When the loss of one H atom from adsorbed HN(CH₃)₂ to the Rh(111) surface, leaving CH₃NHCH₂* and H* is calculated with r²SCAN+rVV10//rev-vdW-DF2 (remark: the same calculation in rev-vdW-DF2 missed its lab check; the slab's lower magnetic state isn't used), the activation barrier from the adsorbed reactant is 0.68 eV and the energy of the transition state relative to the gas-phase reactant is -0.93 eV.
When gaseous ZnEt2(OH2) (name: aquadiethylzinc) is calculated with B2GP-PLYP-D3(BJ)//ωB97X-D3(BJ) (remark: not checked against measurements; the ion is at best metastable; a dipole-bound anion wouldn't show in this basis), the adiabatic electron affinity (the anion is in loosely held pieces) is -0.36 eV.